SiGe [Cm] | DFT-PBEsol | lattice parameter a 6.804 Å | b 11.78 Å | c-axis lattice parameter 3.938 Å